Calculated properties

According to HSE06 at r²SCAN's lattice, Ge_Ga-Nᵢ in wurtzite GaN (net charge +1, C1 with pseudo-Cs symmetry) has a length of the defect's N-N bond of 1.329 Å.